Computed values

Compound & Space group & System & Functional & Remark & Result \\
\hline
rhombohedral Mg$_3$Hg$_5$S$_8$ & R3m & at 3 GPa & GGA-PBEsol & - & directional harmonic mean hole mass ⟨1/m$_h$*⟩⁻¹ 0.186 m_e \\
CsNbS2 & P-6m2 & - & r²SCAN & - & directional harmonic mean hole mass ⟨1/m$_h$*⟩⁻¹ 0.460 m_e; G$_{VRH}$ 45.68 GPa; Young's modulus (Voigt–Reuss–Hill average) 113.5 GPa; elastic tensor component C$_{11}$ 138.4 GPa; elastic tensor component C$_{12}$ 49.80 GPa \\
orthorhombic CrFCl$_2$ & Immm & - & vdW-DF-C09 & - & directional harmonic mean hole mass ⟨1/m$_h$*⟩⁻¹ 2.698 m_e; G$_{VRH}$ 31.73 GPa; Young's modulus (Voigt–Reuss–Hill average) 77.98 GPa; max. atomic spin moment m$_s$ 2.854 μ_B; Poisson's ratio (Voigt–Reuss–Hill average) 0.229 \\
orthorhombic AgHgSI & Pmma & +2.4% biaxial strain in the (001) plane & DFT-LDA & doubtful & directional harmonic mean hole mass ⟨1/m$_h$*⟩⁻¹ 1.252 m_e \\